According to rev-vdW-DF2, RhCp(CO) adsorbed on Rh(100) (remark: a ligand is bound by another atom than usual; an adsorbate's ring lies on the surface, and has nearly left its metal) has a shortest bond from adsorbate Rh to surface Rh of 2.50 Å, a shortest bond from adsorbate C to surface Rh of 2.00 Å, a Rh-C bond length within the adsorbate of 2.04 Å, a longest C-C bond length within the adsorbate of 1.48 Å, a Rh-O bond length within the adsorbate of 2.24 Å and a C-O bond length within the adsorbate of 1.23 Å.